DFT results

- monoclinic HfO₂(001)/amorphous SiO₂ stack, Hf atom (bonded to 7 O at 1.92 to 2.77 Å; 3.2 Å from the defect's centre; 0.6 Å into the monoclinic HfO2 from the interface) at interstitial H (charge -1; 1.2 Å into the monoclinic HfO2 from the interface) in a stack: hybrid DFT (HSE06) (remark: one small model of the interface) IAO atomic charge of hafnium in the electronic ground state 1.64 e